Formula & Symmetry & Method & Bulk modulus [GPa] \\
\hline
margarosanite (Ca$_2$PbSi$_3$O$_9$) & - & r2SCAN & 71 \\
SrMg6MnO8 & P4/mmm & r²SCAN+U & 144 \\
Sc$_3$CoSi$_3$ & C2/m, #12 & r2SCAN & 117 \\
CdAl$_4$As$_4$Se & R3m, #160 & r²SCAN+rVV10 & 72 \\
CdZn4O5 & I-4m2 & r2SCAN & 140 \\
Pd$_6$CuTe & Fm-3m, #225 & r2SCAN & 161 \\
CaMg$_5$P$_4$ & P-3m1, #164 & r2SCAN & 63 \\
Al$_2$BRe$_2$Th & P4/mmm & r2SCAN & 178 \\